| Formula | Symmetry | Theory | Result |
|---|---|---|---|
| KMnNpCl6 | P-31c | r²SCAN+U+rVV10 | electron DOS mass m_de 20 m_0; effective density of states at the conduction band edge at 300 K 2.2e+21 cm^-3; energy of the next same-spin conduction band above the lowest conduction band 0.06 eV; hole density-of-states effective mass 18 m_0; effective density of states in the valence band at 300 K 2e+21 cm^-3; spacing between the uppermost valence band and the next one of like spin 0.12 eV |
| MoCuF6 | P-1, No. 2 | r²SCAN+U | electron DOS mass m_de 9.1 m_0; effective density of states at the conduction band edge at 300 K 6.9e+20 cm^-3; energy of the next same-spin conduction band above the lowest conduction band 0.67 eV; E_CBM(opposite spin) − E_CBM 1.86 eV; effective hole mass 7.0 m_0; hole density-of-states effective mass 7.3 m_0 |
| ScCuTlF6 | C2, No. 5 | DFT (r2SCAN) | electron DOS mass m_de 18 m_0; effective density of states at the conduction band edge at 300 K 1.9e+21 cm^-3; energy of the next same-spin conduction band above the lowest conduction band 3.32 eV; E_CBM(opposite spin) − E_CBM 3.34 eV; hole density-of-states effective mass 17 m_0; effective density of states in the valence band at 300 K 1.8e+21 cm^-3 |
| Y2H2TeSe | P-3m1 | DFT (r2SCAN) | electron DOS mass m_de 0.78 m_0; effective density of states at the conduction band edge at 300 K 1.7e+19 cm^-3; energy difference between the first and second conduction bands 0.00 eV; effective hole mass 0.87 m_0; hole density-of-states effective mass 1.5 m_0; effective density of states in the valence band at 300 K 4.8e+19 cm^-3 |
| CsNbOCl4 | C2 | r²SCAN+rVV10 | electron DOS mass m_de 4.2 m_0; effective density of states at the conduction band edge at 300 K 2.2e+20 cm^-3; energy difference between the first and second conduction bands 0.62 eV; effective hole mass 3.2 m_0; hole density-of-states effective mass 6.5 m_0; effective density of states in the valence band at 300 K 4.1e+20 cm^-3 |
| Ti7Sr2O16 | R-3, No. 148 | DFT (r2SCAN) | electron DOS mass m_de 18 m_0; effective density of states at the conduction band edge at 300 K 1.9e+21 cm^-3; energy difference between the first and second conduction bands 0.00 eV; effective hole mass 3.3 m_0; hole density-of-states effective mass 5.0 m_0; effective density of states in the valence band at 300 K 2.8e+20 cm^-3 |
| RbC2AsO6 | C2/c, No. 15 | DFT (r2SCAN) | electron DOS mass m_de 8.7 m_0; effective density of states at the conduction band edge at 300 K 6.5e+20 cm^-3; energy difference between the first and second conduction bands 0.09 eV; effective hole mass 3.5 m_0; hole density-of-states effective mass 6.4 m_0; effective density of states in the valence band at 300 K 4.1e+20 cm^-3 |
| NASICON-type Zr2Na4Si3O12 | - | DFT (r2SCAN) | electron DOS mass m_de 0.56 m_0; effective density of states at the conduction band edge at 300 K 1.1e+19 cm^-3; energy difference between the first and second conduction bands 0.07 eV; effective hole mass 2.3 m_0; hole density-of-states effective mass 2.5 m_0; effective density of states in the valence band at 300 K 9.9e+19 cm^-3 |
| WYN3 | Pm, No. 6 | DFT (r2SCAN) | electron DOS mass m_de 0.56 m_0; effective density of states at the conduction band edge at 300 K 1e+19 cm^-3; energy difference between the first and second conduction bands 2.15 eV; effective hole mass 0.62 m_0; hole density-of-states effective mass 0.74 m_0; effective density of states in the valence band at 300 K 1.6e+19 cm^-3 |
| BeNa3O3 | P21/c, No. 14 | DFT (r2SCAN) | electron DOS mass m_de 12 m_0; effective density of states at the conduction band edge at 300 K 1e+21 cm^-3; energy of the next same-spin conduction band above the lowest conduction band 0.00 eV; E_CBM(opposite spin) − E_CBM 3.48 eV; effective hole mass 16 m_0; hole density-of-states effective mass 13 m_0 |
| BaYF5 | C2/c | DFT (r2SCAN) | electron DOS mass m_de 6.5 m_0; effective density of states at the conduction band edge at 300 K 4.2e+20 cm^-3; energy difference between the first and second conduction bands 0.00 eV; effective hole mass 6.8 m_0; hole density-of-states effective mass 5.7 m_0; effective density of states in the valence band at 300 K 3.4e+20 cm^-3 |
| Nb2BaLi2O7 | C2/m, No. 12 | DFT (r2SCAN) | electron DOS mass m_de 1.4 m_0; effective density of states at the conduction band edge at 300 K 4e+19 cm^-3; energy difference between the first and second conduction bands 0.05 eV; effective hole mass 3.0 m_0; hole density-of-states effective mass 4.2 m_0; effective density of states in the valence band at 300 K 2.1e+20 cm^-3 |
| TlLiF4 | I41/a, No. 88 | DFT (r2SCAN) | electron DOS mass m_de 0.57 m_0; effective density of states at the conduction band edge at 300 K 1.1e+19 cm^-3; energy difference between the first and second conduction bands 2.68 eV; effective hole mass 8.9 m_0; hole density-of-states effective mass 26 m_0; effective density of states in the valence band at 300 K 3.4e+21 cm^-3 |
| FeCaF5 | C2/c, No. 15 | r²SCAN+U | electron DOS mass m_de 42 m_0; effective density of states at the conduction band edge at 300 K 6.9e+21 cm^-3; energy of the next same-spin conduction band above the lowest conduction band 0.00 eV; effective hole mass 3.3 m_0; hole density-of-states effective mass 13 m_0; effective density of states in the valence band at 300 K 1.2e+21 cm^-3 |
| NpNa2Cl6 | P42/mnm, No. 136 | r²SCAN+rVV10 | electron DOS mass m_de 21 m_0; effective density of states at the conduction band edge at 300 K 2.5e+21 cm^-3; energy of the next same-spin conduction band above the lowest conduction band 0.00 eV; E_CBM(opposite spin) − E_CBM 0.50 eV; effective hole mass 18 m_0; hole density-of-states effective mass 15 m_0 |
| RhLa2SrO6 | P21/c, No. 14 | DFT (r2SCAN) | electron DOS mass m_de 7.8 m_0; effective density of states at the conduction band edge at 300 K 5.5e+20 cm^-3; energy of the next same-spin conduction band above the lowest conduction band 0.00 eV; E_CBM(opposite spin) − E_CBM 1.87 eV; effective hole mass 2.7 m_0; hole density-of-states effective mass 1.6 m_0 |